Simulation summary

Calculations on the Tl-In compound TlIn2 (P6/mmm) (lattice fixed to that of TlBi2) with PBE (remark: doubtful) yield an electronic density of states near the Fermi level (within about 0.2 eV) of 0.551 states/eV per atom and a mean magnitude of the group velocity on the Fermi surface of 8.614 10⁵ m/s. Calculations on the Au-Ag-In-Ga compound AuAg3In3Ga (Amm2) (-2% isotropic strain within the (010) plane) with PBE yield an electronic density of states near the Fermi level (within about 0.2 eV) of 0.337 states/eV per atom, an energy difference ΔE with respect to the unstrained lattice of 3.558 meV atom⁻¹ and a ⟨σ∥⟩ (tension positive) of -1.058 GPa. With MS2, we obtain for the Zr-Ni compound ZrNi (P4/mmm) (at a pressure of 7.5 GPa) an electronic density of states near the Fermi level (within about 0.2 eV) of 1.034 states/eV per atom and a mean magnitude of the group velocity on the Fermi surface of 4.714 10⁵ m/s. With LDA, we obtain for the Sr-Mg-Pb compound SrMg2Pb (P4/mmm) an electronic density of states near the Fermi level (within about 0.2 eV) of 0.507 states/eV per atom and a mean magnitude of the group velocity on the Fermi surface of 6.421 10⁵ m/s. With LDA, we obtain for Hg3Sb (mercury antimonide) (Pmmm) an electronic density of states near the Fermi level (within about 0.2 eV) of 0.388 states/eV per atom and a mean magnitude of the group velocity on the Fermi surface of 10.78 10⁵ m/s. Calculations on IrSi2 (Fm-3m) (+2.4% uniaxial strain along [001], other dimensions held) with WC yield an electronic density of states near the Fermi level (within about 0.2 eV) of 0.356 states/eV per atom and a mean magnitude of the group velocity on the Fermi surface of 7.784 10⁵ m/s. Calculations on the Co-Ni-Pd compound CoNi2Pd (P3m1) (lattice fixed to that of CoNi2Cu) with LDA yield an electronic density of states near the Fermi level (within about 0.2 eV) of 1.266 states/eV per atom, a mean magnitude of the group velocity on the Fermi surface of 2.800 10⁵ m/s, a spin polarisation in the vicinity of the Fermi level of -72.56 % and a largest atomic spin magnetic moment of 1.760 μ_B. Calculations on ordered Ga0.5Al0.5Sb (Cm) (+1% isotropic strain within the (001) plane) with r2SCAN+rVV10 yield an electronic density of states near the Fermi level (within about 0.2 eV) of 0.380 states/eV per atom. Calculations on an isolated sheet of NbW2S6 (niobium tungsten sulfide) with PBE yield an electronic density of states near the Fermi level (within about 0.2 eV) of 0.351 states/eV per atom. Calculations on ordered NbAs0.5P0.5 (Imm2) (uniaxial strain ε = -1.5% along [010]) with PBEsol (remark: doubtful) yield an electronic density of states near the Fermi level (within about 0.2 eV) of 0.173 states/eV per atom. Calculations on SnGeSi (Imm2) (+0.8% isotropic strain within the (100) plane) with PBE yield an electronic density of states near the Fermi level (within about 0.2 eV) of 0.089 states/eV per atom, an energy difference ΔE with respect to the unstrained lattice of 1.247 meV atom⁻¹ and a ⟨σ∥⟩ (tension positive) of 0.920 GPa. Calculations on the Ti-Ga compound TiGa3 (Pm-3m) with SCAN yield an electronic density of states near the Fermi level (within about 0.2 eV) of 0.504 states/eV per atom. With LAK, we obtain for Sr2TiNbO6 (strontium titanium niobium oxide) (P4/mmm) an electronic density of states near the Fermi level (within about 0.2 eV) of 0.203 states/eV per atom. With PBEsol, we obtain for VCoGe (vanadium cobalt germanide) (P6_3/mmc) an electronic density of states near the Fermi level (within about 0.2 eV) of 1.020 states/eV per atom. With LDA (VWN), we obtain for the Nb-V-Re compound Nb2VRe (P2/m) an electronic density of states near the Fermi level (within about 0.2 eV) of 0.739 states/eV per atom and a mean magnitude of the group velocity on the Fermi surface of 5.178 10⁵ m/s. With TPSS, we obtain for Pr2VCrO6 (praseodymium vanadium chromium oxide) (P4/mmm) an electronic density of states near the Fermi level (within about 0.2 eV) of 0.632 states/eV per atom, a spin polarisation in the vicinity of the Fermi level of 95.81 % and a largest atomic spin magnetic moment of 2.612 μ_B.